monoclinic Cs3Sn2(SO4)2Cl3 (space group C2/m, #12); DFT (r2SCAN); stiffness matrix element C44 7.8 GPa; stiffness matrix element C55 8.4 GPa; stiffness matrix element C66 8.0 GPa; stiffness matrix element C15 -2.8 GPa; stiffness matrix element C25 1.2 GPa; stiffness matrix element C35 -1.3 GPa
cubic BaSrAuP (space group F-43m, #216); r²SCAN+rVV10; V/N 28.1 Å3/atom
Ta3W (space group P4/mmm); DFT (r2SCAN); real part of the dielectric constant at a wavelength of 633 nm -0.45; ε2 at 633 nm 12
monoclinic Ca3Cu2Si4O14 (space group C2/c, #15); hybrid DFT (HSE06); calculated electronic band gap 2.33 eV
rhombohedral Ba2EuTaO6 (space group R-3, #148); DFT (r2SCAN); Pugh ratio (K/G) 2.86; longitudinal wave velocity 5.19 km/s; S-wave velocity VS 2.53 km/s; mean sound speed 2.85 km/s; T_Debye 340 K; minimum lattice thermal conductivity 0.92 W m⁻¹ K⁻¹
monoclinic SrLaPd2 (space group P21/m, #11); DFT (r2SCAN); V/N 26.6 Å3/atom
triclinic C16H2Br2F10N4 (space group P-1, #2); r²SCAN+rVV10; average Bader volume of C 7.2 Å³; average Bader volume of H 6.1 Å³; average Bader volume of N 15.6 Å³; average Bader volume of Br 33.5 Å³; average Bader volume of F 14.5 Å³
monoclinic Y4SbAsS2 (space group P2/m, #10); DFT (r2SCAN); centroid of the occupied As 4s PDOS (EF = 0) -11.33 eV; As 4p orbital occupancy per atom 4.0; centroid of the occupied As 4p PDOS (EF = 0) -3.20 eV; S 3p orbital occupancy per atom 4.7; centroid of the occupied S 3p PDOS (EF = 0) -5.26 eV
NiHf2S4 (space group Fd-3m); DFT (r2SCAN); V/N 19.0 Å3/atom
cubic TiFeRhAl (space group F-43m, #216); DFT (r2SCAN); average Bader volume of Ti 8.9 Å³; average Bader volume of Fe 15.3 Å³; average Bader volume of Rh 21.9 Å³; average Bader volume of Al 5.9 Å³
tetragonal RhIr2Al3 (space group P4/mmm, #123); DFT (r2SCAN); unscreened intraband plasma energy 4.29 eV; smallest principal Drude plasma energy ħω_p 4.23 eV; ħω of the lowest plasmon 21.32 eV; solar energy absorption of an opaque layer 49 %; visible light transmission (VLT) through a 10 nm film 33 %; hyperbolic spectral bandwidth Δ(ħω) 0.00 eV
triclinic C28H24CoN4O10 (space group P-1, #2); r²SCAN+rVV10; mean Bader charge on nitrogen atoms -0.71 e; mean Bader charge on hydrogen atoms 0.21 e; mean Bader charge on cobalt atoms 1.45 e; mean Bader charge on carbon atoms 0.23 e; mean Bader charge on oxygen atoms -1.01 e
monoclinic NaTlGaI3 (space group P21/m, #11); r²SCAN+rVV10; mean Bader charge on sodium atoms 0.86 e; mean Bader charge on thallium atoms 0.60 e; mean Bader charge on gallium atoms 0.45 e; mean Bader charge on iodine atoms -0.63 e
Sc2CS (space group R-3m); DFT (r2SCAN); G 98.3 GPa; Young's modulus 236 GPa; Poisson coefficient 0.20; crystallographic density Dx 3.65 g/cc; hydrostatic bulk modulus 132 GPa; universal elastic anisotropy index 0.03
tetragonal Gd2P3N7 (space group P-421m, #113); DFT (r2SCAN); V/N 11.6 Å3/atom
orthorhombic Cs2VF6 (space group Cmcm, #63); r²SCAN+U; rate of change of the band gap with pressure -6.4 meV/GPa; calculated slope of Eg versus the natural logarithm of volume 0.17 eV; calculated direct-gap volume deformation potential aV 0.17 eV; d(log moment)/d(log volume) 0.02; hydrostatic bulk modulus 26.7 GPa
Y5Fe2In4 (space group Pbam); DFT (r2SCAN); magnetic moment per atom 0.00 Bohr magnetons per atom
Tl3Co2F7 (space group C2); hybrid DFT (HSE06); largest absolute integrated magnetization in any Co atomic sphere 2.63 μB
triclinic Li2TlReBr8 (space group P-1, #2); r²SCAN+rVV10 shifted to the HSE06 gap; static index of refraction (electronic only) 2.60; electronic part of the relative permittivity (εel) 6.76; refractive index at 589 nm 2.12; optical birefringence (λ → ∞) 0.910; Δn at 589 nm 1.812; direct-transition absorption onset at α = 1 × 10⁴ cm⁻¹ 0.71 eV
MgCdS2 (space group C2/m); DFT (r2SCAN); stiffness matrix element C46 1.0 GPa
monoclinic CaV3O8 (space group C2/m, #12); r²SCAN+U; effective hole mass along a direction tilted 17° from the c axis 4.5 m0; mh* (∥ b) 20 m0; hole mass 17° off the bc-plane normal 23 m0
triclinic C12H10Cl3N2Sb (space group P-1, #2); DFT (r2SCAN); band gap Eg neglecting spin-orbit coupling (r2SCAN) 1.96 eV
orthorhombic Rb3AgGe4 (space group Pmmn, #59); r²SCAN with spin–orbit coupling; valence-band spin splitting 0.00 meV; valence-band spin-splitting coefficient α 0.00 eV Å; conduction-band spin splitting Δc 0.00 meV; conduction-band spin-splitting coefficient α 0.00 eV Å
orthorhombic Co5Ru (space group Amm2, #38); DFT (r2SCAN); crystallographic density Dx 9.72 g/cc
monoclinic KLiSiAs2 (space group C2/m, #12); DFT (r2SCAN); mean Bader charge on potassium atoms 0.80 e; mean Bader charge on lithium atoms 0.86 e; mean Bader charge on silicon atoms 1.05 e; mean Bader charge on arsenic atoms -1.35 e
triclinic C16H12N2O4S (space group P-1, #2); r²SCAN+rVV10; closest H–N contact distance 1.03 Å; closest C–H contact distance 1.08 Å; closest C–O contact distance 1.22 Å; closest C–N contact distance 1.32 Å; nearest-neighbour C–C distance 1.37 Å; closest C–S contact distance 1.70 Å
YCuS2 (space group P21/c); DFT (r2SCAN); ΔE_hull 0.0 meV per atom; cohesive energy per atom 5.09 eV/atom; crystallographic density Dx 4.84 g/cc
hexagonal Sr2IrIn3 (space group P63/mmc, #194); DFT (r2SCAN); closest Ir–In contact distance 2.89 Å; closest Sr–In contact distance 3.37 Å
tetragonal Y4NS3 (space group I4/mmm, #139); DFT (r2SCAN); V/N 19.7 Å3/atom
trigonal PbMg2Cl6 (space group P-31m, #162); r²SCAN+rVV10; average electron effective mass 1.10 m0
trigonal Tl3SrMn2Cl9 (space group P-3m1, #164); r²SCAN+U+rVV10; formation energy per atom -1.66 eV/atom
LiCuZrSeS2 (space group Cmcm); DFT (r2SCAN); ΔE_hull 30 meV per atom; cohesive energy per atom 4.57 eV/atom; crystallographic density Dx 4.39 g/cc